Simulation summary

We ran DFT-HSE06 on hexagonal Ca1 Cl1 Mg1 P1 [P6_3mc] and found that its net magnetic moment is 0.00 μB/atom.
We ran DFT-PBEsol on monoclinic As2 Cs1 Pd2 [C2/m] and found that its net magnetic moment is 0.00 μB/atom.
When the (111) surface of cubic Ga1 Gd3 O1 [Pm-3m] is calculated with DFT-r2SCAN, the surface energy is 1.09 J/m2.
We ran the study of doping limits (r2SCAN+rVV10, against HSE06's band edges) on tetragonal Al1 P1 S4 [P-42c] and found that its p-type doping limit above the valence-band top is 0.04 eV.